Calculated properties

We ran TM on rhombohedral Hf2Ti2Cr3N7 in R3m, #160 (remark: doubtful: it includes the strain energy of another functional's geometry) and found that its energy of formation is -1.3 eV/atom. When orthorhombic MgCdHg2S4 in Pmm2, #25 (same cell size and shape as MgCdHg2Se4) is calculated with PET-OMAD-S (machine-learned potential), the shear modulus (Hill average) is 18.26 GPa, the Young's modulus (Hill average) is 45.68 GPa, the Poisson's ratio (Hill average) is 0.251, the longitudinal speed of sound in a polycrystal is 3.330 km/s, the transverse speed of sound in a polycrystal is 1.920 km/s and the elastic Debye temperature is 209.2 K. We ran SevenNet-l3i5 (machine-learned potential) on monoclinic BaPbIn4O8 in Pm, #6 and found that its energy of formation is -1.6 eV/atom. When trigonal CoAuCu4Sn6 in P-3m1, #164 (pressure: 5 GPa) is calculated with r²SCAN, the lattice constant a is 4.052 Å, the lattice constant c is 15.23 Å, the density is 9.377 g/cm³, the mean distance to the nearest neighbour is 2.559 Å, the shortest distance from Cu to its first shell of neighbours is 2.448 Å and the longest distance from Cu to its first shell of neighbours is 2.693 Å. We ran r²SCAN on FePt6Ni in P4/mmm and found that its net moment is 0.2 μB/atom. When Cs2SCl4Br2 in I4/mmm is calculated with PBEsol (remark: without LO-TO splitting), the top optical phonon is 334 cm-1. When rhombohedral Sc4PtNi2In in R-3m, #166 is calculated with r²SCAN, the elastic constant C33 is 173.3 GPa, the elastic constant C44 is 29.75 GPa, the Poisson's ratio (Hill average) is 0.353, the longitudinal speed of sound in a polycrystal is 4.732 km/s, the transverse speed of sound in a polycrystal is 2.253 km/s and the elastic Debye temperature is 288.5 K. We ran PET-OMat-S (machine-learned potential) on SrPtH4 in Immm (+1.12% shear strain between [001] and [100]) and found that its energy relative to the unstrained cell is 0.070 meV/atom and its shear stress is 0.119 GPa. We ran r²SCAN on tetragonal In2Sc3Ga2N7 in I4mm, #107 (same cell size and shape as Y2Sc3Ga2N7) and found that its computed smallest direct gap is 0.686 eV. When triclinic YScTl2Se4 in P1, #1 is calculated with SOGGA11 (remark: doubtful: it includes the strain energy of another functional's geometry), the energy of formation is -1.3 eV/atom. When tetragonal Ir5CuAl4 in P4/mmm, #123 is calculated with MACE-MPA-0 (machine-learned potential), the elastic constant C44 is 134.1 GPa, the Poisson's ratio (Hill average) is 0.310, the longitudinal speed of sound in a polycrystal is 5.400 km/s, the transverse speed of sound in a polycrystal is 2.834 km/s and the elastic Debye temperature is 396.0 K. We ran PET-OMat-S (machine-learned potential) on orthorhombic Ti2VAu in Ama2, #40 (remark: without LO-TO splitting) and found that its top optical phonon is 306 cm-1. When CdGa2O4 in P-42m is calculated with WC, the energy of formation is -1.5 eV/atom. When CdGa2O4 (Fd-3m) is measured, the formation enthalpy is -1355 kJ/mol, or -2.0064 eV/atom (298 K). When InScN2 in P-3m1 (P-3m1 order with 25% unlike pairs) is calculated with HSE06, the energy of formation is -0.9 eV/atom. When Ti6Bi2O in C2/m is calculated with PBEsol, the energy of formation is -0.7 eV/atom. We ran r²SCAN on ZrTa2C3 in I4/mmm (+1.2% uniaxial strain along [100]) and found that its lattice constant c is 13.58 Å, its density is 11.49 g/cm³, its mean distance to the nearest neighbour is 2.236 Å, its shortest distance from Ta to its first shell of neighbours is 2.218 Å, its longest distance from Ta to its first shell of neighbours is 2.282 Å and its mean transverse strain is -0.277 %. When cubic CrGa in Pm-3m, #221 (+1.6% [111] uniaxial strain, lateral dimensions fixed) is calculated with PBEsol+DMFT, the largest lasting moment of a d shell in the paramagnet is 2.976 μB and the largest instantaneous moment of a d shell is 3.365 μB. We ran PET-MAD-S 1.6 (machine-learned potential) on tetragonal NaIn3As2Se2 in P-4m2, #115 and found that its volume is 29 Å³/atom. When orthorhombic Co5PtPdNi3 in Amm2, #38 is calculated with HSE06 (remark: doubtful: it includes the strain energy of another functional's geometry), the energy of formation is -0.2 eV/atom. We ran HSE06 on orthorhombic SrPb3V2O8 in Amm2, #38 (same cell size and shape as Ba3SrV2O8) and found that its largest spin moment on one atom is 0.983 μB. We ran PET-OMat-S (machine-learned potential) on tetragonal W2CoPtNi2 in P4mm, #99 and found that its energy of formation is 0.0 eV/atom. We ran HSE06 on CuAgSn6 in R-3 and found that its volume is 25 Å³/atom. When hexagonal ordered Ga0.5Al0.5Se in P-6m2, #187 (ε_biax = -3% in the (0001) plane) is calculated with HSE06+D3, the computed smallest direct gap is 3.195 eV, the median energy of the optical transitions is 6.197 eV, the energy relative to the unstrained cell is 18.01 meV/atom and the mean in-plane stress, positive in tension is -3.975 GPa. We ran rev-vdW-DF2 on orthorhombic Ti2P in Pnma, #62 and found that its density of states within about 0.4 eV of the Fermi level is 0.799 states/eV per atom. We ran PET-OMat-S (machine-learned potential) on tetragonal Ag5Li4 in I4/mmm, #139 and found that its volume is 18 Å³/atom. We ran PBEsol on NaMnPO5 in P-1 and found that its largest spin moment on one atom is 2.366 μB. When tetragonal Sc3Ni2Cd in P4/mmm, #123 is calculated with r²SCAN, the bulk modulus is 94 GPa. When stillwellite-type lead borophosphate (ε_biax = +2.4% in the (10-10) plane) is calculated with r²SCAN, the onset of strong absorption (10 per μm) is 5.383 eV, the reflectance at 589 nm is 9.294 %, the refractive index at 589 nm is 1.877, the extinction coefficient at 589 nm is 0.000, the refractive index at 193 nm is 2.445 and the extinction coefficient at 193 nm is 0.473. We ran r²SCAN+D3(BJ) on CaPdCl6 in R-3m and found that its energy of formation is -1.3 eV/atom. When U2RuGa8 in P4/mmm (+1.6% uniaxial strain along [001]) is calculated with r²SCAN (remark: not the ground state; doubtful), the net moment is 0.5 μB/atom. When rhombohedral AuSbO2 in R-3m, #166 (ε_biax = -1% in the (0001) plane) is calculated with SCAN, the volume is 17 Å³/atom. When TiPt2S5Se in P3m1 is calculated with HSE06+D3(BJ), the computed band gap is 0.6 eV.